r²SCAN gives Ir2Tb2Ge (space group C2/c) a shear modulus of 42 GPa and a Young's modulus of 115 GPa.

r²SCAN gives the (30-1) facet of Au2La5 (space group C2/c) a surface energy of 0.86 J/m2.

r2SCAN+U predicts that CaLaCrVO6 (space group Pc) has a shear modulus of 97 GPa and a Young's modulus of 249 GPa.

r2SCAN+rVV10 gives olivine ZnLi2Cl4 a density of 2.64 g/cm³, an energy above competing phases of -2 meV/atom and a cohesive energy of 3.28 eV/atom.